## tetragonal AlZnPtNi (P4mm)
r2SCAN results
N(EF) including spin-orbit coupling: 0.37 per eV per atom
atomisation energy per atom including spin-orbit effects: 4.32 eV per atom

## orthorhombic W3V4Nb (Pmmm)
r2SCAN results
N(EF) including spin-orbit coupling: 1.07 per eV per atom
atomisation energy per atom including spin-orbit effects: 5.99 eV per atom

## tetragonal AlAu3Ba2Ge4 (P-4m2)
r2SCAN results
N(EF) including spin-orbit coupling: 0.33 per eV per atom

## tetragonal Au6SrGe2 (P4/mmm)
r2SCAN results
N(EF) including spin-orbit coupling: 0.28 per eV per atom

## RuIrSi2 (Cm)
r2SCAN results
N(EF) including spin-orbit coupling: 0.31 per eV per atom
atomisation energy per atom including spin-orbit effects: 6.03 eV per atom

## tetragonal Ir2YGe2 (I4/mmm)
r2SCAN results
N(EF) including spin-orbit coupling: 0.34 per eV per atom

## C14 Os2Ce (P63/mmc)
r2SCAN results
N(EF) including spin-orbit coupling: 1.06 per eV per atom

## tetragonal AuNbTi2N (P4/mmm)
r2SCAN results
N(EF) including spin-orbit coupling: 0.50 per eV per atom

## orthorhombic Sn3AgSr2 (Fmmm)
r2SCAN results
N(EF) including spin-orbit coupling: 0.24 per eV per atom

## Ba2Pt4Zn3In (P-4m2)
r2SCAN results
N(EF) including spin-orbit coupling: 0.40 per eV per atom

## cubic AlCuIrNi (F-43m)
r2SCAN results
N(EF) including spin-orbit coupling: 0.45 per eV per atom
atomisation energy per atom including spin-orbit effects: 5.02 eV per atom

## tetragonal SnHf4Ge (P4/mcc)
r2SCAN results
N(EF) including spin-orbit coupling: 0.37 per eV per atom

## tetragonal FeWTa2 (P4/mmm)
r2SCAN results
N(EF) including spin-orbit coupling: 0.61 per eV per atom
atomisation energy per atom including spin-orbit effects: 6.86 eV per atom

## trigonal Pt2PuCeAs2 (P-3m1)
r2SCAN results
N(EF) including spin-orbit coupling: 0.44 per eV per atom

## tetragonal SnGa2Mg3 (P4/mmm)
r2SCAN results
N(EF) including spin-orbit coupling: 0.35 per eV per atom

## orthorhombic PtY3O (Cmcm)
r2SCAN results
N(EF) including spin-orbit coupling: 0.64 per eV per atom
atomisation energy per atom including spin-orbit effects: 5.87 eV per atom